First-principles data

| crystal | functional | Ce³⁺ Stokes shift [eV] |
|---|---|---|
| π-LuBO3 | PBEsol ΔSCF | 0.14 |